Calculated properties

According to PBEsol on HSE06 geometries, a chromium dopant on an aluminum site (Cr_Al) in alpha-alumina (-2 charge state, S = 5/2, symmetry close to C3) has a total net spin on aluminum atoms of 0.12 electrons, a total net spin on chromium atoms of 4.24 electrons and a total net spin on oxygen atoms of 0.64 electrons.
According to r²SCAN on HSE06 geometries, Ti on Al's site next to Y on Al's site in wurtzite AlN in P63mc (charge 0, spin 1/2, about Cs symmetry) has a total net spin on aluminum atoms of 0.06 electrons, a total net spin on nitrogen atoms of 0.12 electrons, a total net spin on titanium atoms of 0.79 electrons and a total net spin on yttrium atoms of 0.04 electrons.
According to PBEsol on HSE06 geometries, Al on Hf's site next to Ta on Hf's site in HfZrO4 in Pc (polar orthorhombic phase, Hf and Zr in alternate (001) planes, charge -1, spin 1/2, about C1 symmetry) has a total net spin on aluminum atoms of 0.00 electrons, a total net spin on hafnium atoms of 0.03 electrons, a total net spin on oxygen atoms of 0.25 electrons, a total net spin on tantalum atoms of 0.54 electrons and a total net spin on zirconium atoms of 0.17 electrons.